Task: estimate the HSE06 hybrid DFT result for Ca2CuZn4Ge3 (space group P-4m2).
Answer: calculated band-gap energy 0.00 eV

Q: What does HSE12s give for In<sub>4</sub>AuAg (space group P-3m1, #164) ((4,4) superlattice)?
A: The calculated band-gap energy is 0.00 eV.

Q: What does HSE06 hybrid DFT give for Sn<sub>2</sub>Mg<sub>2</sub>Pb<sub>2</sub>Te<sub>3</sub>Se<sub>3</sub> (space group Pc, #7) ((2,2) superlattice)?
A: The calculated band-gap energy is 0.64 eV.

Q: What does HSEsol give for Cd<sub>2</sub>Zn<sub>2</sub>Ca<sub>2</sub>Ba (space group R-3m, #166)?
A: The calculated band-gap energy is 0.00 eV.

Q: What does r2SCAN meta-GGA give for USbSe (space group P4/nmm, #129)?
A: The calculated band-gap energy is 0.00 eV.

Task: estimate the HSEsol result for an ultrathin sheet of ordered GaTe<sub>0.5</sub>Se<sub>0.5</sub>.
Answer: calculated band-gap energy 2.05 eV

Task: estimate the evGW@r2SCAN result for PNBrCl (space group Cm, #8) ((1,1) superlattice).
Answer: calculated band-gap energy 7.65 eV

Task: estimate the HSE06+D3(BJ) result for CuAuS2F2 (space group P2/m) (1 + 1 superlattice).
Answer: calculated band-gap energy 0.00 eV